HSE06 (relaxed in HSE06) gives molecular O2 at an interstitial site in a-InGaZnO4 (site by a void, relaxed structure for q = 0: triplet O2, zero metal coordination on each O) (remark: a learned potential made the glass; not checked against measurements, and a related check on crystals missed; one site in one model; includes a lasting rearrangement of the glass) a (−/0) charge transition level below the CBM of 1.04 eV.